Formula & Space group & System & Functional & Energy of formation [eV per atom] & experiment \\
\hline
Sr16OsW7O40 & P1 & - & r2SCANh & -2.85 & - \\
tetragonal Al₃Ir₅Sc₈Ba₂ & I4/mmm & - & PBEsol & -0.64 & - \\
trigonal MgYNaGe₂Se₆ & P312 & - & r2SCAN+rVV10 & -1.10 & - \\
Cs2TlBiS3 & Pnma & - & r2SCAN+rVV10 & -0.85 & - \\
zinc-blende muriate of potash & - & - & r2SCAN+rVV10 & -2.11 & KCl (Fm-3m): formation enthalpy -437 kJ/mol (298 K) \\
hexagonal W (wolfram) & P6₃/mmc & ISPIN = 1 & r2SCAN & 0.57 & - \\
NaLiLa4Co2O12 & R-3 & - & r2SCAN & -2.53 & - \\
trigonal Y₃SrSi₈CN₁₃ & P3 & - & r2SCAN0 & -1.47 & - \\
triclinic Ga₁₈GdB₅N₂₄ & P1 & - & r2SCAN & -0.64 & - \\
trigonal Ca₅Sr₂Rb₂ & P3̄m1 & - & r2SCAN+rVV10 & 0.07 & - \\
monoclinic GeWO₄ & P2₁/c & - & r2SCAN & -1.91 & - \\
orthorhombic AlGaMg & Pnma & - & r2SCAN & -0.12 & - \\
orthorhombic Zn₁₇Cd₁₈BaSe₃₆ & Fmm2 & - & HSEsol & -0.81 & - \\
NaSi3As3 & P63/m & - & r2SCAN+rVV10 & -0.22 & - \\
monoclinic Sc₅Ge₄Se₁₄ & C2/m & - & r2SCAN+rVV10 & -1.15 & - \\
trigonal CrAl₂Te₄ & P3̄m1 & - & r2SCAN+U+rVV10 & -0.43 & - \\
hexagonal ZnAu₃Ba₂ & P6/mmm & - & r2SCAN & -0.71 & - \\
trigonal Zr₄Y₂C₃N₃ & P3m1 & - & r2SCAN & -1.44 & - \\
tetragonal NbSiAs & P4/nmm & - & r2SCAN & -0.64 & - \\
orthorhombic La₃BC₂N & Cmcm & - & r2SCAN & -0.76 & - \\
Ta3Al2C2 & R-3m & - & r2SCAN & -0.52 & - \\
trigonal Ti₂NaO₂N & P3̄m1 & - & r2SCAN & -2.49 & - \\
monoclinic Ba₇Na₂Si₂S₇ & P2₁/m & - & r2SCAN & -1.87 & - \\
monoclinic ZnLi₆GeSi₂Te₂Se₈ & P2₁ & - & r2SCAN+rVV10 & -0.89 & - \\
monoclinic AlInSe₃ & Cc & - & r2SCAN & -0.85 & - \\
Y4Si3 & I-43d & - & r2SCAN+rVV10 & -0.84 & - \\
rhombohedral Zr₄SiCN₄ & R3m & - & r2SCAN & -1.55 & - \\
monoclinic SnCd₈Mg₇Si₁₆P₃₂ & P2 & - & r2SCANh & -0.37 & - \\
tetragonal Ni₂TmSi₂ & I4/mmm & - & r2SCAN & -0.88 & - \\
tetragonal Ta₈SbSe & P4mm & - & r2SCAN & -0.19 & - \\
rhombohedral Ba₂TlF₇ & R3̄ & - & SCAN & -3.32 & - \\
monoclinic PtAg₂S₃ & C2/m & - & r2SCAN+rVV10 & -0.20 & - \\